First-principles data

When calcite-type iron borate (R-3c, #167) (transition: Néel) is calculated with r²SCAN+U+rVV10 fit to orders, Monte Carlo, the Néel temperature by the fit to orders is 311 K. As measured, FeBO3 (R-3c) has a Néel temperature of 348 K.